Simulation summary

* silicon-I, copper at an interstitial site, electrically neutral, paramagnetic with 1 unpaired e⁻: DFT-PBEsol (remark: sensitive to a small gap between the defect's levels) Cu–Si stretching force constant for the 4 nearest Si neighbors 3.1 eV/Å², k_stretch(Cu–Si) for the 5th–10th nearest Si 0.7 eV/Å²